Relaxed structures from a DFT study of interstitial N in Al2SbAs (P-4m2)

They can include metastable forms and reference structures, such as a clean host or a free molecule. Learned potentials proposed many of the starting structures, and made any amorphous part.

A periodic cell (Al48As24NSb24, atomic moments summing to 0.5 μB), relaxed in r2SCAN+rVV10:
97
Lattice="0 8.3578 11.8363 8.3578 -12.5367 0 8.3578 12.5367 0" pbc="T T T"
Sb 8.362 -8.674 0.049
Sb 8.36 -4.262 0.021
Sb 4.174 0.001 0.011
Sb 12.546 0.002 0.011
Sb 8.359 8.679 0.044
N 8.367 12.552 1.292
Al 8.36 6.435 1.532
Al 8.359 -6.428 1.561
Al 4.165 -2.099 1.601
Al 8.361 -2.114 1.578
Al 12.554 -2.1 1.599
Al 4.173 2.112 1.587
Al 8.363 2.136 1.552
Al 12.549 2.113 1.585
Al 4.183 6.267 1.58
Al 12.532 6.266 1.578
Al 8.365 -10.792 1.848
Al 8.363 10.81 1.766
As 6.267 -6.285 2.934
As 10.447 -6.287 2.937
As 6.269 -2.081 2.938
As 10.451 -2.083 2.94
As 6.281 2.092 2.918
As 10.442 2.092 2.92
As 6.285 6.286 2.923
As 10.433 6.288 2.925
As 2.144 2.116 3.019
As 14.58 2.114 3.012
As 6.239 10.448 3.005
As 10.481 10.448 3.011
Al 6.264 -4.185 4.284
Al 10.453 -4.186 4.287
Al 2.126 0.014 4.343
Al 6.269 0.013 4.298
Al 10.455 0.012 4.299
Al 14.598 0.014 4.338
Al 2.118 4.199 4.348
Al 6.296 4.182 4.274
Al 10.422 4.183 4.274
Al 14.601 4.198 4.341
Al 6.267 8.348 4.317
Al 10.452 8.348 4.32
Sb 8.358 -8.36 5.901
Sb 8.358 -4.181 5.872
Sb 4.195 0.043 5.917
Sb 8.362 0.022 5.882
Sb 12.531 0.049 5.914
Sb 4.233 4.16 5.898
Sb 8.359 4.185 5.905
Sb 12.488 4.164 5.893
Sb 4.181 8.348 5.896
Sb 12.54 8.346 5.893
Sb 8.358 8.358 5.91
Sb 8.36 12.543 5.904
Al 8.361 -2.083 7.445
Al 4.233 10.475 7.436
Al 12.491 10.468 7.437
Al 8.359 -6.262 7.469
Al 4.2 2.104 7.545
Al 8.36 2.094 7.505
Al 12.523 2.108 7.542
Al 4.239 6.246 7.464
Al 12.479 6.248 7.46
Al 8.36 6.274 7.507
Al 8.361 10.451 7.5
Al 8.361 14.632 7.506
As 6.218 -2.056 8.751
As 10.504 -2.055 8.751
As 2.136 6.227 8.774
As 14.58 6.224 8.773
As 6.296 2.072 8.904
As 10.426 2.071 8.901
As 6.282 6.265 8.882
As 10.436 6.265 8.882
As 6.276 10.454 8.865
As 10.445 10.455 8.865
As 6.279 14.66 8.883
As 10.442 14.662 8.884
Al 2.311 8.355 10.01
Al 14.404 8.35 10.007
Al 6.294 -0.052 10.243
Al 10.426 -0.051 10.24
Al 6.281 4.17 10.249
Al 10.436 4.17 10.245
Al 6.269 8.363 10.237
Al 10.451 8.363 10.235
Al 6.272 12.554 10.22
Al 10.447 12.556 10.219
Al 2.068 4.223 10.255
Al 14.649 4.22 10.253
Sb 8.357 -3.901 11.117
Sb 4.177 4.182 11.825
Sb 12.54 4.181 11.823
Sb 8.361 8.365 11.826
Sb 4.178 12.542 11.809
Sb 12.541 12.541 11.807
Sb 8.36 12.631 11.816

A periodic cell (Al24As12NSb12, charge +1), relaxed in r2SCAN+rVV10 with forces of up to 0.24 eV/Å left:
49
Lattice="-4.1789 -8.3578 -5.9181 4.1789 -8.3578 5.9181 -8.3578 4.1789 5.9181" pbc="T T T"
Al -4.252 -6.503 -4.073
N -2.827 -7.009 -2.981
As -6.389 -6.311 -2.886
Al -2.357 -8.407 -1.851
Al -6.321 -8.41 -1.566
Al -6.326 -4.201 -1.579
Al -2.171 -3.765 -1.605
Al -2.073 -12.598 -1.499
Sb -0.187 -8.333 -0.189
Sb -4.225 -8.407 0.017
Sb -4.2 -4.226 -0.024
Sb -0.063 -0.044 0.015
Sb -8.369 -8.385 0.062
Sb -8.38 -4.199 0.084
Sb 0.025 -12.694 0.172
Al -0.118 -10.414 1.495
Al -0.068 -6.32 1.54
Al -4.221 -10.482 1.621
Al -4.178 -6.317 1.599
Al 0.041 -2.166 1.584
Al -7.929 -2.121 1.584
Al -4.038 -2.131 1.574
Al -8.323 -6.309 1.654
As 2.004 -10.19 2.854
As 2.027 -6.222 2.933
As -6.292 -10.457 3.01
As -2.133 -10.468 2.979
As -10.432 -6.398 2.962
As -6.244 -6.311 3.017
As -2.109 -6.295 2.97
As -6.004 -2.111 3.046
As -2.008 -2.134 2.967
As -9.895 -1.54 2.961
Al -2.098 -8.386 4.328
Al 2.022 -8.23 4.329
Al -2.093 -4.205 4.331
Al -6.229 0.008 4.333
Al -6.298 -12.513 4.393
Al -6.297 -8.401 4.403
Al -6.279 -4.218 4.364
Sb -8.385 -0.048 5.83
Sb -0.033 -8.371 5.95
Sb -4.176 -4.184 5.944
Sb -4.181 -8.342 6.004
Sb -0.026 -4.212 5.954
Al -0.072 -6.286 7.547
Al -4.18 -6.225 7.571
Al -4.206 -2.112 7.558
As -2.115 -6.246 8.947

A periodic cell (Al24As12NSb12, atomic moments summing to 0.5 μB), relaxed in r2SCAN+rVV10 with forces of up to 0.20 eV/Å left:
49
Lattice="-4.1789 -8.3578 -5.9181 4.1789 -8.3578 5.9181 -8.3578 4.1789 5.9181" pbc="T T T"
As -6.305 -6.101 -2.952
As -2.148 -6.297 -2.894
Al -1.996 -12.61 -1.552
Al -2.042 -8.408 -1.567
Al -2.048 -4.169 -1.589
Al -6.287 -4.073 -1.571
Al -6.291 -8.053 -1.506
Sb -4.112 -12.588 0.01
Sb -4.169 -8.41 -0.015
Sb -8.388 -4.175 0.018
Sb -4.158 -4.174 -0.002
Sb -0.061 -0.211 0.211
Al -4.498 -2.057 1.491
Al -0.03 -14.707 1.638
Al -4.209 -10.504 1.598
Al 0.024 -10.515 1.609
Al 0.078 -6.373 1.572
Al -8.318 -6.265 1.611
Al -4.136 -6.298 1.555
Al -8.487 -2.088 1.6
Al 0.063 -2.407 1.843
As -2.507 -1.488 2.789
As -2.094 -10.421 2.933
As -6.213 -6.31 2.928
As -2.039 -6.338 2.88
As -6.286 -10.518 2.994
As -10.327 -6.334 3.032
N -1.3 -2.868 2.992
As -6.433 -2.118 2.967
Al -1.82 -4.218 4.114
Al -6.252 -8.393 4.299
Al -2.121 -8.346 4.272
Al -6.213 -4.224 4.293
Al -6.285 -0.017 4.285
Al -6.353 -12.603 4.411
Al 2.121 -8.414 4.381
Sb -4.005 -4.13 5.732
Sb -4.181 -8.366 5.906
Sb -0.061 -8.31 5.869
Sb -8.282 -4.277 5.912
Sb -8.311 -0.088 5.917
Sb -4.22 0.015 5.935
Sb -8.287 -8.45 5.96
Al -4.156 -6.211 7.408
Al -0.035 -6.267 7.54
Al -4.14 -2.135 7.466
As -6.219 -6.271 8.857
As -2.132 -6.273 8.873
As -6.2 -2.162 8.893

A periodic cell (Al24As12NSb12, atomic moments summing to 0.5 μB), relaxed in r2SCAN+rVV10 with forces of up to 0.23 eV/Å left:
49
Lattice="-4.1789 -8.3578 -5.9181 4.1789 -8.3578 5.9181 -8.3578 4.1789 5.9181" pbc="T T T"
Sb -4.193 -8.316 -5.867
As -2.115 -10.417 -2.913
As -6.222 -6.346 -2.909
As -2.059 -6.255 -2.907
Al -2.107 -4.146 -1.577
Al -2.115 -12.482 -1.541
Al -6.219 -8.398 -1.5
Al -2.103 -8.352 -1.523
Sb -4.347 -4.111 -0.172
Sb -8.359 -8.35 0.037
Sb 0.002 -4.119 0.002
Sb -0.015 -12.5 0.066
Sb -8.406 -4.193 0.053
Sb -4.129 -8.487 0.177
Al 0.351 -10.371 1.535
Al -4.261 -6.208 1.495
Al -4.208 -2.074 1.525
Al -8.396 -6.266 1.636
Al 0.004 -6.19 1.603
Al -8.343 -2.09 1.606
Al -0.016 -2.052 1.622
Al 0.032 -14.601 1.655
Al -4.212 -10.67 1.816
N -2.852 -11.23 2.919
As -2.147 -6.05 2.861
As -6.249 -2.048 2.947
As -2.126 -2.029 2.937
As -6.362 -10.442 3.013
As -6.288 -6.244 2.964
As 2.064 -6.211 3.002
As -1.513 -9.962 3.07
Al -2.362 -12.533 4.119
Al -6.305 -8.335 4.334
Al 2.117 -8.307 4.333
Al -6.242 -4.137 4.293
Al -2.118 -4.068 4.305
Al -6.25 0.032 4.326
Al -6.308 -12.524 4.368
Al -2.102 -7.982 4.356
Sb -4.185 -8.36 5.902
Sb 0.01 -8.299 5.901
Sb -4.179 -4.155 5.926
Sb -0.05 -4.199 5.912
Sb -8.305 -4.095 5.911
Al -4.042 -6.256 7.497
Al 0.086 -6.273 7.537
Al -4.233 -2.079 7.537
As -6.053 -6.229 8.917
As -2 -6.242 8.894

A periodic cell (Al24As12NSb12, net moment 1 μB), relaxed in HSE06 with forces of up to 0.19 eV/Å left:
49
Lattice="-4.1789 -8.3578 -5.9181 4.1789 -8.3578 5.9181 -8.3578 4.1789 5.9181" pbc="T T T"
N -4.132 -8.342 -4.59
Al -4.128 -6.629 -3.983
As -2.027 -10.48 -2.83
As -6.29 -6.254 -2.841
As -1.992 -6.219 -2.809
Al -2.014 -12.619 -1.558
Al -6.292 -8.359 -1.52
Al -1.998 -8.356 -1.536
Al -6.281 -4.156 -1.522
Al -2.064 -4.112 -1.499
Sb -4.123 -12.555 0.001
Sb -4.133 -8.322 -0.003
Sb 0.044 -12.887 0.081
Sb 0.045 -8.36 0.086
Sb -8.374 -8.344 0.057
Sb -8.376 -4.177 0.081
Sb -4.183 -4.17 0.069
Sb 0.013 -3.844 0.083
Al 0.002 -10.602 1.533
Al -4.091 -10.429 1.535
Al -0.024 -6.108 1.518
Al -4.177 -6.277 1.641
Al -8.346 -2.063 1.643
Al -8.362 -6.278 1.668
Al -4.159 -2.091 1.667
Al 0.038 -1.722 1.819
As -6.176 -10.434 2.858
As -2.046 -10.473 2.961
As -6.266 -6.3 3.017
As -2.059 -6.262 2.96
As -6.265 -2.074 3.019
As -2.094 -2.089 3.054
Al -6.038 -12.558 4.125
Al 1.896 -8.39 4.085
Al -6.259 -8.43 4.343
Al -2.026 -8.368 4.305
Al -2.055 -4.196 4.348
Al -6.264 -4.191 4.35
Al -6.283 0.031 4.372
Sb -4.129 -8.388 5.894
Sb 0.052 -8.396 5.934
Sb -4.152 -4.2 5.921
Al -4.144 -6.301 7.481
Al 0.089 -6.289 7.491
Al -4.159 -2.107 7.495
As -6.272 -6.352 8.791
As -2.017 -6.33 8.803
As -6.307 -2.062 8.774
Sb -4.167 -3.829 11.163

A periodic cell (Al24As12NSb12, charge -1, net moment 2 μB), relaxed in HSE06 with forces of up to 0.25 eV/Å left:
49
Lattice="-4.1789 -8.3578 -5.9181 4.1789 -8.3578 5.9181 -8.3578 4.1789 5.9181" pbc="T T T"
Al -4.157 -6.753 -3.977
N -4.133 -8.362 -2.974
As -6.374 -6.165 -2.961
Al -5.752 -8.368 -1.944
Al -2.546 -8.348 -1.919
Al -2.046 -12.616 -1.595
Al -6.289 -4.175 -1.542
Al -1.996 -4.083 -1.547
Sb -8.067 -8.367 -0.111
Sb -0.295 -8.356 -0.061
Sb -4.187 -12.497 -0.035
Sb -4.151 -4.206 0.001
Sb -0.018 -12.802 0.082
Sb -8.381 -4.179 0.06
Sb -4.183 -8.338 0.276
Al -0.07 -10.531 1.509
Al -0.054 -6.178 1.498
Al -8.281 -6.349 1.563
Al -4.212 -2.117 1.585
Al -8.335 -2.046 1.612
Al -4.167 -10.505 1.684
Al -4.178 -6.192 1.735
Al 0.039 -1.608 1.933
As 2.023 -10.46 2.88
As -2.177 -2.208 2.945
As -6.279 -10.462 2.957
As -2.066 -10.471 3.003
As -10.297 -6.4 2.965
As -6.285 -6.249 3.039
As -2.051 -6.245 2.996
As -6.268 -2.075 2.994
As -10.338 -1.932 3.001
Al -6.201 -12.569 4.24
Al 2.013 -8.35 4.155
Al -2.066 -8.353 4.313
Al -6.323 -8.388 4.355
Al -6.429 -4.155 4.373
Al -2.157 -4.189 4.364
Al -6.163 0.02 4.364
Sb -4.173 -8.358 5.886
Sb 0.032 -8.368 5.905
Sb -4.278 -4.179 5.938
Sb -8.264 0.267 5.989
Al -4.209 -6.282 7.504
Al -0.018 -6.239 7.455
Al -4.173 -2.04 7.463
As -2.079 -6.305 8.826
As -6.317 -2.075 8.769
Sb -4.203 -4.186 11.556

A periodic cell (Al24As12NSb12, charge -2, net moment 1 μB), relaxed in HSE06 with forces of up to 0.15 eV/Å left:
49
Lattice="-4.1789 -8.3578 -5.9181 4.1789 -8.3578 5.9181 -8.3578 4.1789 5.9181" pbc="T T T"
Al -4.167 -6.76 -3.955
N -4.149 -8.359 -2.951
As -6.38 -6.166 -2.945
Al -5.767 -8.371 -1.88
Al -2.551 -8.349 -1.869
Al -2.028 -12.611 -1.597
Al -6.301 -4.162 -1.548
Al -2.025 -4.081 -1.542
Sb -8.121 -8.368 -0.171
Sb -0.246 -8.347 -0.127
Sb -4.163 -12.501 -0.027
Sb -4.175 -4.208 0.011
Sb -0.003 -12.784 0.087
Sb -8.394 -4.185 0.062
Sb 0.039 -3.926 0.09
Sb -4.168 -8.346 0.233
Al -0.04 -10.482 1.48
Al -8.312 -6.386 1.543
Al -0.029 -6.219 1.482
Al -8.345 -2.055 1.624
Al -4.216 -2.118 1.602
Al -4.155 -10.476 1.664
Al -4.177 -6.234 1.709
Al 0.026 -1.597 1.952
As -6.277 -10.453 2.937
As 2.031 -10.455 2.887
As -2.048 -10.464 2.987
As -10.311 -6.391 2.976
As -6.285 -6.252 3.014
As -2.042 -6.261 2.978
As -2.178 -2.208 2.958
As -6.276 -2.075 3
As -10.353 -1.931 3.009
Al -6.209 -12.557 4.229
Al 2.025 -8.346 4.164
Al -6.318 -8.38 4.342
Al -2.061 -8.356 4.31
Al -2.118 -4.204 4.35
Al -6.38 -4.167 4.385
Al -6.219 0.015 4.408
Sb -4.172 -8.361 5.89
Sb 0.036 -8.369 5.913
Sb -4.229 -4.176 5.927
Al -4.179 -2.012 7.431
Al -4.202 -6.273 7.502
Al -0.021 -6.24 7.472
As -2.091 -6.311 8.84
As -6.303 -2.077 8.777
Sb -4.196 -4.177 11.572

A periodic cell (Al24As12NSb12, charge -3), relaxed in HSE06 with forces of up to 0.15 eV/Å left:
49
Lattice="-4.1789 -8.3578 -5.9181 4.1789 -8.3578 5.9181 -8.3578 4.1789 5.9181" pbc="T T T"
As -2.218 -10.569 -3.005
As -6.321 -6.317 -3.007
As -2.242 -6.171 -2.989
Al -1.616 -8.376 -1.937
Al -6.284 -4.198 -1.695
Al -2.163 -12.561 -1.605
Al -2.166 -4.164 -1.593
Al -6.291 -8.358 -1.509
Sb -8.414 -4.176 -0.254
Sb -3.985 -8.373 -0.202
Sb -4.256 -4.187 0.029
Sb -0.035 -4.207 -0.032
Sb -8.355 -8.125 0.116
Sb -0.033 -8.346 0.196
Al -0.078 -14.597 1.533
Al -4.226 -10.363 1.501
Al -4.174 -6.389 1.517
Al -0.03 -10.471 1.645
Al -4.213 -2.06 1.599
Al -0.085 -2.12 1.573
Al -0.033 -6.232 1.679
Al -8.373 -5.792 1.857
Al -8.389 -2.581 1.868
As -6.346 -10.428 2.851
As -2.147 -10.441 2.933
As -6.178 -6.389 2.936
N -8.374 -4.189 2.918
As -2.142 -6.248 2.983
As -2.142 -2.079 2.974
As -6.227 -1.937 2.97
Al -6.782 -4.173 3.993
Al -6.334 -12.522 4.157
Al -6.202 -8.41 4.316
Al -2.221 -8.359 4.348
Al 2.064 -8.358 4.284
Al -2.252 -4.168 4.365
Al -6.202 0.076 4.363
Sb -4.466 -4.167 5.777
Sb -0.046 -8.357 5.87
Sb -8.38 -8.32 5.858
Sb -0.091 -4.173 5.908
Sb -4.222 -8.587 6.041
Al -4.246 -6.29 7.336
Al -4.232 -2.053 7.339
Al -0.075 -6.271 7.491
As -2.196 -6.277 8.797
As -6.263 -6.279 8.863
As -6.25 -2.087 8.862
Sb -4.185 -4.188 11.796

A periodic cell (Al24As12NSb12, charge +2, net moment 1 μB), relaxed in HSE06 with forces of up to 0.27 eV/Å left:
49
Lattice="-4.1789 -8.3578 -5.9181 4.1789 -8.3578 5.9181 -8.3578 4.1789 5.9181" pbc="T T T"
Sb -4.144 -8.324 -5.837
As -6.283 -6.249 -2.957
Al -6.122 -8.365 -1.656
Al -1.84 -8.367 -1.656
Al -6.239 -4.16 -1.616
Al -2.243 -12.451 -1.408
Al -2.039 -4.237 -1.437
Sb -8.251 -8.402 -0.073
Sb -3.971 -8.4 -0.074
Sb -8.336 -4.17 -0.024
Sb -4.195 -4.185 0.041
Sb -0.063 -12.504 0.089
Al -8.351 -6.301 1.536
Al -4.122 -6.344 1.515
Al -8.366 -2.05 1.545
Al -4.129 -2.023 1.532
Al -4.206 -10.439 1.572
Al 0.07 -2.074 1.648
Al 0.024 -14.605 1.686
Al 0.051 -10.447 1.719
Al 0.091 -6.248 1.688
As -6.255 -6.383 2.826
As -6.26 -1.996 2.836
As -2.118 -10.428 2.947
As -2.071 -6.291 2.894
As -2.058 -2.065 2.906
As -6.262 -10.419 3.012
As -10.355 -6.3 2.997
As -10.364 -2.063 3.006
As 2.06 -10.487 3.18
As 2.066 -6.18 3.175
Al -5.794 -4.186 3.772
Al -2.42 -4.176 4.18
Al -2.106 -8.33 4.278
Al -6.226 -0.014 4.334
Al -6.285 -12.521 4.358
Al -6.361 -8.328 4.369
Al 2.105 -8.328 4.455
N -4.191 -4.176 4.634
Sb -4.213 -8.293 5.874
Sb -0.053 -8.3 5.904
Sb -0.326 -4.153 5.913
Sb -7.849 -4.186 6.014
Sb -8.253 -0.005 5.993
Sb -4.882 -4.16 6.507
Al -0.028 -6.228 7.502
Al -4.241 -6.491 7.776
Al -4.239 -1.814 7.772
As -2.078 -6.258 8.933

A periodic cell (Al24As12NSb12, charge -1), relaxed in HSE06 with forces of up to 0.27 eV/Å left:
49
Lattice="-4.1789 -8.3578 -5.9181 4.1789 -8.3578 5.9181 -8.3578 4.1789 5.9181" pbc="T T T"
Al -4.168 -6.735 -3.901
N -4.146 -8.346 -2.939
As -6.385 -6.158 -2.93
Al -5.771 -8.364 -1.87
Al -2.553 -8.347 -1.85
Al -2.074 -12.629 -1.611
Al -6.301 -4.16 -1.529
Al -2.072 -4.062 -1.55
Sb -8.113 -8.361 -0.169
Sb -0.244 -8.34 -0.148
Sb 0 -12.818 0.024
Sb -4.173 -12.506 -0.019
Sb -4.186 -4.211 0.032
Sb -8.394 -4.187 0.074
Sb -4.179 -8.351 0.24
Al -0.056 -10.496 1.515
Al -8.311 -6.39 1.545
Al -0.043 -6.202 1.52
Al -8.338 -2.05 1.622
Al -4.214 -2.114 1.608
Al -4.15 -10.48 1.659
Al -4.178 -6.243 1.714
Al 0.028 -1.594 2.002
As -6.277 -10.463 2.919
As -2.058 -10.47 3
As -10.303 -6.392 2.989
As -6.294 -6.255 3.017
As -2.053 -6.254 2.991
As -2.18 -2.203 2.972
As -6.279 -2.073 3.004
As -10.338 -1.925 3.023
Al 1.988 -8.349 4.148
Al -6.168 -12.558 4.208
Al -6.274 -8.399 4.312
Al -2.053 -8.355 4.311
Al -6.368 -4.168 4.378
Al -2.123 -4.199 4.36
Al -6.18 0.03 4.384
Sb -4.16 -8.366 5.888
Sb 0.034 -8.369 5.921
Sb -4.231 -4.175 5.928
Sb -8.32 0.28 5.947
Al -4.176 -2.011 7.416
Al -4.193 -6.275 7.488
Al -0.012 -6.242 7.469
As -6.32 -6.277 8.788
As -2.087 -6.309 8.826
As -6.299 -2.081 8.762
Sb -4.19 -4.209 11.527

A periodic cell (Al24As12NSb12, charge +1, net moment 2 μB), relaxed in HSE06 with forces of up to 0.30 eV/Å left:
49
Lattice="-4.1789 -8.3578 -5.9181 4.1789 -8.3578 5.9181 -8.3578 4.1789 5.9181" pbc="T T T"
N -4.141 -8.32 -4.636
Al -4.133 -6.607 -3.963
As -2.035 -10.46 -2.834
As -6.294 -6.263 -2.828
As -1.984 -6.245 -2.802
Al -2.026 -12.599 -1.555
Al -6.292 -8.36 -1.503
Al -2.004 -8.366 -1.511
Al -6.279 -4.158 -1.522
Al -2.074 -4.142 -1.488
Sb -4.129 -12.558 0.01
Sb -4.143 -8.332 0.028
Sb 0.046 -12.86 0.083
Sb 0.057 -8.361 0.097
Sb -8.382 -8.339 0.057
Sb -8.391 -4.184 0.08
Sb -4.191 -4.176 0.081
Sb 0.022 -3.863 0.091
Al -0.004 -10.589 1.549
Al -0.033 -6.126 1.533
Al -4.084 -10.446 1.55
Al -8.345 -2.064 1.636
Al -8.365 -6.283 1.67
Al -4.181 -6.279 1.656
Al -4.158 -2.095 1.671
Al 0.03 -1.719 1.795
As -6.194 -10.436 2.872
As -2.044 -10.474 2.978
As -6.273 -6.299 3.018
As -2.059 -6.258 2.969
As -6.268 -2.079 3.011
As -2.092 -2.071 3.052
Al 1.863 -8.423 4.037
Al -5.989 -12.583 4.069
Al -6.254 -8.418 4.346
Al -2.015 -8.364 4.303
Al -6.268 -4.19 4.339
Al -2.047 -4.186 4.34
Al -6.284 0.015 4.368
Sb -8.34 -12.06 5.235
Sb -4.12 -8.394 5.888
Sb 0.075 -8.398 5.938
Sb -4.156 -4.191 5.906
Al -4.139 -6.298 7.452
Al 0.098 -6.291 7.491
Al -4.161 -2.106 7.478
As -6.252 -6.381 8.793
As -2.027 -6.352 8.792
As -6.288 -2.067 8.796

A periodic cell (Al24As12NSb12, charge +1), relaxed in HSE06 with forces of up to 0.11 eV/Å left:
49
Lattice="-4.1789 -8.3578 -5.9181 4.1789 -8.3578 5.9181 -8.3578 4.1789 5.9181" pbc="T T T"
N -4.14 -8.34 -4.564
Al -4.13 -6.706 -3.78
As -2.026 -10.481 -2.854
As -6.331 -6.255 -2.819
Al -2.05 -12.639 -1.626
Al -6.304 -8.381 -1.509
Al -1.997 -8.379 -1.537
Al -6.289 -4.166 -1.494
Al -2.058 -4.11 -1.459
Sb -4.115 -12.574 -0.023
Sb -8.384 -8.331 0.049
Sb -4.131 -8.318 -0.024
Sb -8.392 -4.16 0.088
Sb -4.188 -4.164 0.077
Sb 0.018 -3.876 0.097
Al -4.067 -10.442 1.481
Al -0.043 -6.171 1.491
Al 0.028 -10.611 1.625
Al -8.359 -6.272 1.649
Al -4.173 -6.282 1.625
Al -8.329 -2.048 1.632
Al -4.165 -2.088 1.673
Al 0.029 -1.74 1.817
As -6.153 -10.42 2.793
As -2.058 -6.287 2.945
As -2.055 -10.508 2.963
As -6.265 -6.289 2.994
As -6.269 -2.054 3.025
As -2.095 -2.096 3.048
As -10.315 -2.032 3.135
Al -6.055 -12.465 4.147
Al 1.883 -8.323 4.121
Al -6.199 -8.432 4.273
Al -2.024 -8.378 4.301
Al -6.245 -4.188 4.332
Al -2.043 -4.213 4.325
Al -6.291 0.05 4.378
Sb -8.359 -11.94 5.357
Sb -8.292 -8.887 5.865
Sb -4.129 -8.378 5.89
Sb -4.138 -4.2 5.894
Sb 0.033 -8.386 5.956
Sb -8.3 -4.265 5.973
Al -4.151 -2.107 7.448
Al -4.136 -6.281 7.465
Al 0.038 -6.27 7.507
As -6.311 -2.076 8.717
As -6.226 -6.334 8.846
As -2.063 -6.268 8.857

A periodic cell (Al24As12NSb12, net moment 1 μB), relaxed in DD-RSH-CAM with forces of up to 0.21 eV/Å left:
49
Lattice="-4.1789 -8.3578 -5.9181 4.1789 -8.3578 5.9181 -8.3578 4.1789 5.9181" pbc="T T T"
N -4.133 -8.338 -4.588
Al -4.128 -6.629 -3.98
As -2.029 -10.48 -2.832
As -6.29 -6.254 -2.841
As -1.991 -6.219 -2.81
Al -2.014 -12.62 -1.56
Al -6.292 -8.36 -1.521
Al -1.996 -8.356 -1.537
Al -6.282 -4.155 -1.523
Al -2.064 -4.112 -1.5
Sb -4.122 -12.554 0.001
Sb -4.132 -8.321 -0.005
Sb 0.043 -12.895 0.08
Sb 0.046 -8.359 0.09
Sb -8.375 -8.344 0.058
Sb -8.377 -4.177 0.082
Sb -4.183 -4.17 0.069
Sb 0.012 -3.836 0.083
Al 0.001 -10.607 1.53
Al -4.091 -10.428 1.536
Al -0.024 -6.103 1.516
Al -4.178 -6.277 1.643
Al -8.346 -2.062 1.642
Al -8.362 -6.278 1.668
Al -4.159 -2.091 1.668
Al 0.038 -1.716 1.818
As -6.176 -10.436 2.859
As -2.044 -10.473 2.96
As -6.267 -6.301 3.018
As -2.058 -6.262 2.96
As -6.265 -2.074 3.019
As -2.093 -2.089 3.052
Al -6.042 -12.56 4.126
Al 1.899 -8.393 4.085
Al -6.26 -8.431 4.342
Al -2.024 -8.368 4.304
Al -6.265 -4.191 4.35
Al -2.054 -4.196 4.346
Al -6.284 0.031 4.371
Sb -4.129 -8.387 5.893
Sb 0.054 -8.397 5.935
Sb -4.152 -4.2 5.921
Al -4.144 -6.301 7.482
Al 0.09 -6.29 7.49
Al -4.159 -2.108 7.497
As -6.273 -6.354 8.789
As -2.016 -6.332 8.802
As -6.308 -2.063 8.774
Sb -4.168 -3.827 11.172

A periodic cell (Al24As12NSb12, charge -1, net moment 2 μB), relaxed in DD-RSH-CAM with forces of up to 0.36 eV/Å left:
49
Lattice="-4.1789 -8.3578 -5.9181 4.1789 -8.3578 5.9181 -8.3578 4.1789 5.9181" pbc="T T T"
Al -4.156 -6.757 -3.975
N -4.133 -8.362 -2.974
As -6.375 -6.165 -2.961
Al -5.747 -8.368 -1.947
Al -2.55 -8.348 -1.922
Al -2.044 -12.617 -1.594
Al -6.289 -4.174 -1.541
Al -1.993 -4.081 -1.546
Sb -8.06 -8.367 -0.118
Sb -0.302 -8.355 -0.065
Sb -4.186 -12.495 -0.036
Sb -4.149 -4.208 0.001
Sb -0.018 -12.808 0.088
Sb -8.382 -4.18 0.062
Sb -4.183 -8.337 0.275
Al -0.071 -10.531 1.506
Al -0.055 -6.178 1.495
Al -8.28 -6.353 1.562
Al -4.213 -2.118 1.586
Al -8.334 -2.046 1.613
Al -4.167 -10.504 1.686
Al -4.178 -6.192 1.736
Al 0.039 -1.603 1.935
As 2.021 -10.46 2.879
As -2.176 -2.209 2.945
As -6.28 -10.462 2.957
As -2.065 -10.471 3.002
As -10.296 -6.4 2.965
As -6.286 -6.249 3.04
As -2.05 -6.245 2.995
As -6.268 -2.075 2.995
As -10.338 -1.931 3.002
Al -6.202 -12.57 4.239
Al 2.013 -8.349 4.152
Al -2.065 -8.353 4.311
Al -6.326 -8.388 4.355
Al -6.433 -4.155 4.373
Al -2.158 -4.19 4.364
Al -6.162 0.02 4.367
Sb -4.173 -8.358 5.884
Sb 0.033 -8.368 5.905
Sb -4.28 -4.178 5.939
Sb -8.262 0.273 5.994
Al -4.209 -6.283 7.505
Al -0.019 -6.239 7.454
Al -4.174 -2.037 7.462
As -2.079 -6.307 8.827
As -6.318 -2.075 8.767
Sb -4.204 -4.186 11.556

A periodic cell (Al24As12NSb12, charge -2, net moment 1 μB), relaxed in DD-RSH-CAM with forces of up to 0.27 eV/Å left:
49
Lattice="-4.1789 -8.3578 -5.9181 4.1789 -8.3578 5.9181 -8.3578 4.1789 5.9181" pbc="T T T"
Al -4.167 -6.764 -3.953
N -4.148 -8.359 -2.951
As -6.381 -6.165 -2.946
Al -5.763 -8.372 -1.884
Al -2.554 -8.349 -1.873
Al -2.025 -12.613 -1.596
Al -6.301 -4.162 -1.547
Al -2.022 -4.079 -1.54
Sb -8.112 -8.368 -0.178
Sb -0.256 -8.346 -0.131
Sb -4.161 -12.5 -0.028
Sb -4.174 -4.21 0.01
Sb -0.003 -12.79 0.094
Sb -8.396 -4.186 0.063
Sb 0.041 -3.92 0.096
Sb -4.169 -8.346 0.234
Al -0.04 -10.482 1.477
Al -8.311 -6.389 1.542
Al -0.029 -6.218 1.479
Al -8.345 -2.054 1.625
Al -4.217 -2.119 1.603
Al -4.154 -10.476 1.667
Al -4.177 -6.233 1.712
Al 0.027 -1.593 1.954
As -6.278 -10.452 2.938
As 2.029 -10.455 2.886
As -2.046 -10.464 2.986
As -10.31 -6.392 2.975
As -6.287 -6.252 3.015
As -2.04 -6.261 2.977
As -2.177 -2.209 2.958
As -6.276 -2.075 3.003
As -10.354 -1.929 3.01
Al -6.209 -12.557 4.228
Al 2.025 -8.345 4.162
Al -6.322 -8.38 4.343
Al -2.06 -8.356 4.309
Al -6.385 -4.167 4.386
Al -2.119 -4.205 4.35
Al -6.218 0.015 4.411
Sb -4.172 -8.361 5.889
Sb 0.038 -8.37 5.913
Sb -4.231 -4.175 5.927
Al -4.179 -2.009 7.43
Al -4.202 -6.274 7.503
Al -0.023 -6.24 7.471
As -2.091 -6.314 8.841
As -6.304 -2.076 8.775
Sb -4.196 -4.176 11.572
